Calculated properties

compound, symmetry, case, functional, calculated band gap E_g [eV]
LaCoInGaBi, "Pmmm, orthorhombic", "SL with (m, n) = (1, 1)", HSE06 hybrid DFT, 0.00